DFT results

HfSe2 (P63/mmc) by PBE+SOC (remark: doubtful: it includes the strain energy of another functional's geometry) → energy difference ΔE with respect to the octahedral 1T phase 170.5 meV/atom
TiGe (P63/mmc) by DFT-PBE → density ρ 4.617 g cm⁻³, mean NN distance 2.531 Å, a 4.446 Å, lattice constant c 5.063 Å, average nearest-neighbor distance at the 4-coordinate Ti site 2.549 Å [expt.: TiGe (orthorhombic, Pmm2): density = 5.86 g/cm³]